monoclinic hafnium(IV) oxide, Ru in an interstitial position, overall spin moment 1 μB when the defect charge is +3, 2 μB when it is +2; HISS + one-dimensional multiphonon theory with HSE06 coupling (remark: a lower electronic state was found; the spin is unsure; from an extrapolated curve; other routes probably dominate; such values missed their lab check badly, and real capture can be far faster); direct nonradiative multiphonon electron capture cross section at room temperature, initial charge state +3: 5.8e-23 cm²